## GaMn4Ge3 [R3, rhombohedral], +1.2% biaxial strain parallel to (10-10)
GGA-PBEsol results
net spin moment: 0.8 μB per atom

## Ce2O2Te (cerium oxytelluride) [I4/mmm, tetragonal]
PBEsol+U results
net spin moment: 0.4 μB per atom

## Ir2PdCu3Fe6 [P4/mmm, tetragonal]
BLYP results
net spin moment: 1.3 μB per atom

## Al2Cu3Co3Ni2 [Pm, monoclinic]
DFT-LDA results
net spin moment: 0.5 μB per atom

## Nb3V3Ge2Si [P-62m, hexagonal], FM spin arrangement
r2SCAN meta-GGA results
net spin moment: 0.4 μB per atom

## Co4Sc5Sb [P4/mmm, tetragonal], magnetic moments reversed on every other (110) plane
GGA-PBEsol results
net spin moment: 0.0 μB per atom

## RuGdGe2 [P21/m, monoclinic]
PBEsol+SOC results
net spin moment: 1.7 μB per atom

## Cu12MoCr2 [I4/m, tetragonal]
PBEsol+SOC results
net spin moment: 0.5 μB per atom

## Ga3Co4Ge [P4/mmm, tetragonal], P = 10 GPa
GGA-PBEsol results
net spin moment: 0.2 μB per atom

## CoK2F6 [Fm-3m, cubic]
GGA-PBEsol results
net spin moment: 0.1 μB per atom

## Pt7Co2 [P-31m, trigonal], lattice parameters set to Rh2Pt7 values
GGA-PBEsol results
net spin moment: 0.7 μB per atom

## CoW5 [Cmmm, orthorhombic]
HSE12 results
net spin moment: 0.4 μB per atom

## Ni4AgPtFe2 [P4/mmm, tetragonal]
mBEEF results
net spin moment: 1.2 μB per atom

## Mn2Co2Pd2GaAl [P-4m2]
r²SCAN+rVV10 results
net spin moment: 1.3 μB per atom

## GdSc2ZnN [P4/mmm]
GGA-PBEsol results
net spin moment: 1.5 μB per atom

## CuCrO2 [P63/mmc], spins up-down-up-down
r2SCAN meta-GGA results
net spin moment: 0.0 μB per atom

## PdPtRhCr [P4mm, tetragonal], +1.5% biaxial strain parallel to (100)
r2SCAN meta-GGA results
net spin moment: 0.0 μB per atom

## V4SSe6Te [Cm, monoclinic], lattice parameters set to Mo4SSe6Te values
r²SCAN+D3(BJ) results
net spin moment: 0.3 μB per atom

## Co3CuAl4 [P3m1]
PBEsol+SOC results
net spin moment: 0.4 μB per atom

## Ni6CoZr [P4/mmm, tetragonal]
vdW-DF-C09 results
net spin moment: 0.4 μB per atom

## MnTiF6 [R-3]
GGA-PBEsol results
net spin moment: 0.6 μB per atom

## RuMnSi [Cm, monoclinic]
v2-sregTM results
net spin moment: 0.0 μB per atom

## MnAu3Ga [P21/m], spins alternating (010) planes
HSE06 hybrid DFT results
net spin moment: 0.0 μB per atom

## CuCl2, sheet, +2.4% uniaxial strain in its plane, at right angles to a shortest lattice vector
r²SCAN+D4 results
net spin moment: 0.3 μB per atom

## SiMnSe4 [C2/m, monoclinic]
optB86b-vdW results
net spin moment: 0.5 μB per atom

## paramontroseite vanadium(IV) oxide
vdW-DF-C09 results
net spin moment: 0.3 μB per atom

## LuFeNSe [P4/mmm]
LDA+U results
remark: not the ground state
net spin moment: 1.0 μB per atom

## MnScGe [Pnma, orthorhombic]
r2SCAN meta-GGA results
remark: not the ground state
net spin moment: 1.2 μB per atom

## Al2NiIr2MnSc2 [P-4m2, tetragonal]
BLYP results
net spin moment: 0.2 μB per atom

## CuPtCo2 [P4mm, tetragonal], lattice parameters set to Co2NiCu values
r2SCAN meta-GGA results
net spin moment: 1.0 μB per atom

## CoAuNa2O4 [Pm, monoclinic], P = 8 GPa
vdW-DF-C09 results
net spin moment: 0.0 μB per atom

## RhRb3O4 [I4/mmm, tetragonal], -1% [100] uniaxial strain
r2SCAN meta-GGA results
net spin moment: 0.2 μB per atom